Simulation summary

We ran PBE+D3(BJ) on a freestanding sheet of GeS$_{2}$ (space group P4$_{2}$/nmc, no. 137) (number of layers: 4) and found that its computed E$_{gap}$ is 1.19 eV. Measurements on bulk GeS2 (amorphous) find an optical gap of 3.2 eV (298 K, approximate).